Crystal  Space group  Case  Theory  Longest center-to-vertex distance in the O coordination polyhedron [Å]  Relative change in the (001) interplanar spacing [%]
Sr2CuO3 (distrontium copper trioxide)  Immm, no. 71  (001) in-plane biaxial strain of -1.2%  r2SCAN  1.953  0.781